PBEsol gives Ta3CN (R3m) a volumetric mass density of 15.32 g cm⁻³, a ΔE vs. competing phases of 103 meV/atom and an electronic DOS g(EF) of 0.44 per eV per atom. r2SCAN gives Y2W3O12 (C2/c) an optical dielectric constant calculated with r2SCAN of 3.87. r²SCAN+rVV10 gives potassium indium telluride (KInTe₂) (I4/mcm, No. 140) a G of 14 GPa and an E of 35 GPa. PBEsol, with HSE06's band energies gives FeOCl-type ZrNI (carriers: electrons) a μe (best axis, full e–ph matrix elements) of 130 cm² V⁻¹ s⁻¹, a μ(m*_DOS/m0)^(3/2) for electrons of 100 cm² V⁻¹ s⁻¹, an electron transport lifetime τtr of 20 fs, a magnitude of the Seebeck coefficient at an electron concentration of 10¹⁸ cm⁻³ in that model of 430 μV K⁻¹, a percentage of n-type resistivity due to acoustic-phonon scattering, rounded to the nearest 5% of 0.00 % and a HSE06 electron DOS effective mass of 1.20 m₀. r2SCAN predicts that Mg₂NbO₂F₃ (Pm, No. 6) has a compression modulus of 84 GPa. r²SCAN+rVV10 predicts that Au₂Bi₃ intermetallic (P6₃/mmc, No. 194) has a mean atomic volume of 27.0 A^3/atom. r2SCAN gives SrCaVMoO₆ (P2₁, No. 4) a maximum on-site magnetic moment of 1.36 μ_B, a Js of 0.00 T, a magnitude of the spin polarization at the Fermi level of 0.00 % and an energy advantage of parallel spin alignment over the best alternative arrangement of -153 meV per magnetic atom. r²SCAN+rVV10 gives the (010) surface plane of Fe₂RuTe₃Se₃ (P2₁2₁2₁, No. 19) (NSP calculation) an E_surf of 1.10 J/m². r2SCAN predicts that magnesium mercury zinc selenide (MgHg₂ZnSe₄) (I4̄2m, No. 121) has a volumetric mass density of 6.23 g cm⁻³, a ΔE vs. competing phases of 19 meV/atom and an atomization energy per atom of 2.47 eV per atom. r2SCAN gives hafnium titanium aluminum boride (HfTi₂AlB₈) (P6/mmm, No. 191) a mean atomic volume of 8.9 A^3/atom. r2SCAN gives magnesium nickel oxide (MgNi₃O₇) (P1̄, No. 2) a mean atomic volume of 9.0 A^3/atom. r2SCAN gives BaCe2O2Te2 (I4/mmm) a G of 29 GPa and an E of 75 GPa. r²SCAN+rVV10 predicts that calcium hafnium sulfide (CaHf₃S₆) (R3̄, No. 148) has a formation enthalpy of -1.91 eV per atom. r²SCAN's bands fitted to HSE06's (with spin-orbit coupling) gives marcasite-type RuP2 (Pnnm) (temperature: 600, bands: hse06, doping: 21) a HSE06+SOC band gap of the bands used (negative for band overlap) of 1.05 eV. HSE06 gives HfTiO4 (Pca21) a calculated bandgap of 4.22 eV. When HfTiO4 (orthorhombic, Pbcn) is measured, the optical gap is 3.42 eV (film, as deposited, indirect allowed transition, XPS Hf:Ti 0.48:0.52, optical absorption). r²SCAN+rVV10 predicts that Sb₂Te (P3̄m1, No. 164) has a net magnetic moment μ of 0.00 μ_B/atom.